the bands' velocities (r2SCAN, with PBEsol's spin-orbit correction) predicts that Pd3Pb2Sb (space group Cmc21) has a Drude plasma frequency from r2SCAN, SOC-corrected where applicable of 3.74 eV.
the bands' velocities (r2SCAN, with PBEsol's spin-orbit correction) gives W3Ge4 (space group I4/mmm) a Drude plasma frequency from r2SCAN, SOC-corrected where applicable of 1.90 eV.
the bands' velocities (r2SCAN, with PBEsol's spin-orbit correction) gives Hf2Mo2C3 (space group C2/m) a Drude plasma frequency from r2SCAN, SOC-corrected where applicable of 4.13 eV.
the bands' velocities (r2SCAN, with PBEsol's spin-orbit correction) predicts that Zr6IrSb2 (space group P-62m) has a Drude plasma frequency from r2SCAN, SOC-corrected where applicable of 3.29 eV.
the bands' velocities (r2SCAN, with PBEsol's spin-orbit correction) gives Zr2PtSi2 (space group C2/m) (spin-orbit: if heavy) a Drude plasma frequency from r2SCAN, SOC-corrected where applicable of 2.75 eV.
the bands' velocities (r2SCAN, with PBEsol's spin-orbit correction) gives Hf2SbO2 (space group I4/mmm) a Drude plasma frequency from r2SCAN, SOC-corrected where applicable of 3.17 eV.
the bands' velocities (r2SCAN, with PBEsol's spin-orbit correction) gives Ta2V3Mn (space group R-3m) a Drude plasma frequency from r2SCAN, SOC-corrected where applicable of 3.88 eV.
the bands' velocities (r2SCAN, with PBEsol's spin-orbit correction) predicts that La3HgO (space group Imma) has a Drude plasma frequency from r2SCAN, SOC-corrected where applicable of 2.70 eV.
the bands' velocities (r2SCAN, with PBEsol's spin-orbit correction) predicts that TlPb (space group P4/mmm) (spin-orbit: if heavy) has a Drude plasma frequency from r2SCAN, SOC-corrected where applicable of 7.28 eV.
the bands' velocities (r2SCAN, with PBEsol's spin-orbit correction) gives Sr3Cu4Sb4 (space group C2/m) a Drude plasma frequency from r2SCAN, SOC-corrected where applicable of 1.93 eV.
the bands' velocities (r2SCAN, with PBEsol's spin-orbit correction) predicts that Ta4C3 (space group R3m) has a Drude plasma frequency from r2SCAN, SOC-corrected where applicable of 1.84 eV.
the bands' velocities (r2SCAN, with PBEsol's spin-orbit correction) predicts that Sc2Mg2Hf (space group I4/mmm) has a Drude plasma frequency from r2SCAN, SOC-corrected where applicable of 3.04 eV.